r2SCAN predicts that CePd2Ga2 (space group P4/nmm) (+1.5% biaxial strain parallel to (110)) has a V/N of 19.0 Å3/atom. MACE-MPA-0 (machine-learned potential) predicts that CaCu5-type LaCu5 (space group P6/mmm) has a V/N of 16.2 Å3/atom.